Computed values

Task: estimate the r2SCAN result for a neutral vacancy on the Ge sublattice (V_Ge) (site 2 of 2) in tetragonal ordered Sn0.5Ge2.5N4 (I-4, tetragonal) (28-atom cell).
Answer: mean outward shift of the defect site's first shell of neighbours 0.142 Å and largest shift of a host atom 0.180 Å